First-principles data

Within r²SCAN+rVV10, Zn substituting for Cu at the coincidence interface of Al-terminated θ-CuAl2(001) with two sheets of graphene (one solute atom per 1.08 nm², matched at 3:20 surface cells, rotated by 15°, graphene strained by 3.5% and -0.4%) (remark: not checked against measurements; an idealized interface, with no sites tried inside the graphene) is found to have a ΔE_FS of a substitutional solute, bulk CuAl2 site to CuAl2 fracture surface (negative if bound) of -0.05 eV.